DFT results

Within ωB97M-V//ωB97X-D3(BJ), the gas-phase dissociative electron attachment e⁻ + Y(SiH3)3 → Y(SiH3)2⁻ + SiH3 (remark: not checked against measurements) is found to have a thermodynamic energy threshold E_thr at 0 K of 0.96 eV.
the gas-phase ion-pair formation e⁻ + WEtCl5 → WEtCl4⁺ + Cl⁻ + e⁻ was studied in B2GP-PLYP-D3(BJ)//ωB97X-D3(BJ) (remark: not checked against measurements), where its thermodynamic energy threshold E_thr at 0 K equals 6.47 eV.
the gas-phase dissociative electron attachment e⁻ + TaEtCl2 → TaCl2 + C2H5⁻ was studied in r2SCAN-D4//ωB97X-D3(BJ) (remark: not checked against measurements; a ground state's spin is unsure), where its thermodynamic energy threshold E_thr at 0 K equals 3.18 eV.
the gas-phase DEA reaction AcOH + e⁻ → CH2C(O)OH + H⁻ (parent molecule: acetic acid) was studied in r2SCAN-D4//ωB97X-D3(BJ) (remark: not checked against measurements), where its thermodynamic energy threshold E_thr at 0 K equals 3.28 eV.
the gas-phase dissociative ionization e⁻ + Te(NMe2)(OH) → Te(OH)⁺ + NMe2 + 2 e⁻ was studied in ωB97M-V//ωB97X-D3(BJ) (remark: not checked against measurements), where its thermodynamic energy threshold E_thr at 0 K equals 10.55 eV.
Within B2GP-PLYP-D3(BJ)//ωB97X-D3(BJ), the appearance of F⁺ from gaseous PdF2 under electron impact (co-products: PdF + 2 e⁻) (remark: not checked against measurements; a ground state's spin is unsure) is found to have a thermodynamic energy threshold E_thr at 0 K of 20.31 eV.
the reaction Pt(CO)3(g) + e⁻ → Pt(CO)2(g) + CO⁺(g) + 2e⁻ was studied in r2SCAN-D4//ωB97X-D3(BJ) (remark: not checked against measurements), where its thermodynamic energy threshold E_thr at 0 K equals 15.06 eV.
Within CCSD(T)//ωB97X-D3(BJ), the gas-phase electron-impact dissociative ionization As(O)H2 + e⁻ → As(O)H⁺ (rearranged) + H + 2e⁻ (remark: not checked against measurements) is found to have a thermodynamic energy threshold E_thr at 0 K of 9.81 eV.
the gas-phase dissociative electron attachment e⁻ + In(hmds) → In + hmds⁻ (hmds: bis(trimethylsilyl)amido) was studied in ωB97M-V//ωB97X-D3(BJ) (remark: not checked against measurements), where its thermodynamic energy threshold E_thr at 0 K equals 0.89 eV.
Within PBE0-D3(BJ)//ωB97X-D3(BJ), the gas-phase dissociative electron attachment e⁻ + GeCl3(OtBu) → GeCl3⁻ + OtBu (remark: not checked against measurements) is found to have a thermodynamic energy threshold E_thr at 0 K of -0.25 eV.
dissociative attachment (e + PI → P⁻ + I, gas phase) was studied in PBE0-D3(BJ)//ωB97X-D3(BJ) (remark: not checked against measurements), where its thermodynamic energy threshold E_thr at 0 K equals 1.57 eV.
the gas-phase dissociative ionization e⁻ + CuCl(C2H4) → Cu(C2H4)⁺ + Cl + 2 e⁻ was studied in PBE0-D3(BJ)//ωB97X-D3(BJ) (remark: not checked against measurements), where its thermodynamic energy threshold E_thr at 0 K equals 11.02 eV.
the gas-phase dissociative ionization e⁻ + HNMe2 → NHMe⁺ (rearranged) + CH3 + 2 e⁻ (parent molecule: dimethylamine) was studied in PBE0-D3(BJ)//ωB97X-D3(BJ), where its thermodynamic energy threshold E_thr at 0 K equals 9.42 eV.
the gas-phase dissociative ionization e⁻ + SiH2(tBu) → SiH2 + tBu⁺ + 2 e⁻ was studied in B2GP-PLYP-D3(BJ)//ωB97X-D3(BJ) (remark: not checked against measurements), where its thermodynamic energy threshold E_thr at 0 K equals 9.11 eV.
Within r2SCAN-D4//ωB97X-D3(BJ), the gas-phase dissociative electron attachment e⁻ + GaMe(AsH3) → Ga(AsH3) + CH3⁻ (remark: not checked against measurements) is found to have a thermodynamic energy threshold E_thr at 0 K of 2.46 eV.
the gas-phase dissociative electron attachment e⁻ + SiCpCl3 → SiCpCl2⁻ + Cl was studied in r2SCAN-D4//ωB97X-D3(BJ) (remark: not checked against measurements), where its thermodynamic energy threshold E_thr at 0 K equals 2.17 eV.
e + AlH2(NCO) → NCO + AlH2+ + 2e (dissociative ionization, gas phase) was studied in PBE0-D3(BJ)//ωB97X-D3(BJ) (remark: not checked against measurements), where its thermodynamic energy threshold E_thr at 0 K equals 12.41 eV.
Within r2SCAN-D4//ωB97X-D3(BJ), the gas-phase dissociative electron attachment e⁻ + Ti(NEtMe)3 → Ti(NEtMe)2⁻ + NEtMe (remark: not checked against measurements) is found to have a thermodynamic energy threshold E_thr at 0 K of 3.15 eV.
the gas-phase DEA reaction SnClI + e⁻ → SnCl + I⁻ was studied in PBE0-D3(BJ)//ωB97X-D3(BJ) (remark: not checked against measurements), where its thermodynamic energy threshold E_thr at 0 K equals -0.21 eV.
the gas-phase dipolar dissociation e⁻ + In(OH) → In⁺ + OH⁻ + e⁻ was studied in r2SCAN-D4//ωB97X-D3(BJ) (remark: not checked against measurements), where its thermodynamic energy threshold E_thr at 0 K equals 8.26 eV.
Within PBE0-D3(BJ)//ωB97X-D3(BJ), the gas-phase dissociative electron attachment e⁻ + C6H5Cl → C6H4Cl⁻ (SMILES Clc1[c]cccc1) + H (parent molecule: chlorobenzene) (remark: not checked against measurements) is found to have a thermodynamic energy threshold E_thr at 0 K of 3.16 eV.
Within ωB97M-V//ωB97X-D3(BJ), the gas-phase dissociative electron attachment e⁻ + Rh(NH2)(chd) → Rh(NH2)⁻ + chd (chd: 1,3-cyclohexadiene) (remark: not checked against measurements; spin-contaminated) is found to have a thermodynamic energy threshold E_thr at 0 K of 1.98 eV.
Within r2SCAN-D4//ωB97X-D3(BJ), the gas-phase ion-pair formation e⁻ + BH3(CO) → BH2(CO)⁺ + H⁻ + e⁻ (remark: not checked against measurements) is found to have a thermodynamic energy threshold E_thr at 0 K of 11.46 eV.
the reaction WCl2(NH2)(g) + e⁻ → WCl2(g) + NH2⁺(g) + 2e⁻ was studied in B2GP-PLYP-D3(BJ)//ωB97X-D3(BJ) (remark: not checked against measurements; a ground state's spin is unsure), where its thermodynamic energy threshold E_thr at 0 K equals 15.42 eV.